gaseous Ti(C14H19)Cl3 (C14H19 has SMILES CC1=C(C)C(C)c2c1c(C)[c-](C)c2C), from the crystal with space group P212121, 4 formula units per primitive cell | r2SCAN on an unrelaxed geometry taken from a crystal | energy of the S = 1 state relative to the S = 0 state 211 kJ/mol
gaseous Co(C10H20N3S2)3 (C10H20N3S2 has SMILES CCN(CC)C(=S)N=C([S-])N(CC)CC), from the crystal with space group P21/c, 4 formula units per primitive cell | r2SCAN on an unrelaxed geometry taken from a crystal | energy of the S = 1 state relative to the S = 0 state 115 kJ/mol | energy of the S = 2 state relative to the S = 0 state 193 kJ/mol
gaseous Ni(C6H14NO)2 (C6H14NO has SMILES CN(C)C(C)(C)C[O-]), from the crystal with space group Pbca, 4 formula units per primitive cell | r2SCAN on an unrelaxed geometry taken from a crystal | energy of the S = 1 state relative to the S = 0 state 47 kJ/mol
gaseous Zr(C14H24N)(C7H7) (C14H24N has SMILES Cc1c(C(C)(C)C)[n-]c(C(C)(C)C)c1C, C7H7 has SMILES C1=CC=C[CH-]C=C1), from the crystal with space group P212121, 4 formula units per primitive cell | r2SCAN on an unrelaxed geometry taken from a crystal | energy of the S = 1 state relative to the S = 0 state 193 kJ/mol
gaseous Ti(C4H9Se)2(C5H5)2 (C4H9Se has SMILES CC(C)(C)[Se-]), from the crystal with space group C2/c, 2 formula units per primitive cell, an ordered model of a disordered crystal | r2SCAN on an unrelaxed geometry taken from a crystal | energy of the S = 1 state relative to the S = 0 state 146 kJ/mol